Simulation summary

Sm3GaS6 (Cmc21)
functional: r2SCAN
shear modulus G: 30 GPa
tensile modulus: 79 GPa

zirconium(III) nitride (No. 194)
functional: r2SCAN
shear modulus G: 175 GPa
tensile modulus: 427 GPa
measured: ZrN (Fm-3m): shear modulus = 160 GPa; ZrN (fcc, Fm-3m): Young's modulus = 510 GPa

Hf₅Al₃N (No. 193)
functional: PBEsol
shear modulus G: 85 GPa
tensile modulus: 210 GPa

TaNbO₄ (No. 65)
functional: r2SCAN
shear modulus G: 107 GPa
tensile modulus: 282 GPa

Mg₄TeSe₃ (No. 31)
functional: r2SCAN+rVV10
shear modulus G: 16 GPa
tensile modulus: 42 GPa

W₂Al (No. 139)
functional: r2SCAN
shear modulus G: 100 GPa
tensile modulus: 263 GPa

GdB₂O₄(OH) (No. 4)
functional: r2SCAN
shear modulus G: 53 GPa
tensile modulus: 138 GPa

BeZnGe₂As₄ (No. 82)
functional: r2SCAN
shear modulus G: 51 GPa
tensile modulus: 123 GPa

Ti₂CuSi₂ (No. 127)
functional: r2SCAN
shear modulus G: 100 GPa
tensile modulus: 246 GPa

In3AlP4 (P-4m2)
functional: r2SCAN
shear modulus G: 38 GPa
tensile modulus: 97 GPa

lithium boronitride (No. 141)
functional: r2SCAN
shear modulus G: 45 GPa
tensile modulus: 113 GPa

RbBi₄Cu₃W₈O₃₂ (No. 2)
functional: r2SCAN
shear modulus G: 40 GPa
tensile modulus: 102 GPa